Simulation summary

1. zinc-blende SiGe, Ag_{Si}, an ordered alloy, charge 0, spin 1/2, about Cs symmetry, nucleus: Ge with 3 Si at 2.35 to 2.40 Å and 1 Ag at 2.51 Å, 4.02 Å from the atom with the most spin: PBEsol on HSE06 geometries (remark: not the lowest state that a search found; not HSE06's ground state; may be spin-contaminated; sensitive to the k-mesh; rough, as it's sensitive to the k-mesh; the isotropic part lacks core polarization) isotropic ⁷³Ge hyperfine coupling a 15.7 MHz, axial ⁷³Ge hyperfine coupling b (A∥ = a + 2b) 4.09 MHz